[r2SCAN] Pd2Si [P-62m], Nb impurity, rich limits set by the pure elements or spontaneous vacancies, ignoring other compounds (remark: this method missed its lab check): equilibrium activation energy of diffusion by Pd vacancies, from its most stable site (Pd-rich) = 4.19 eV, equilibrium activation energy of diffusion by Pd vacancies, from its most stable site (Si-rich) = 2.22 eV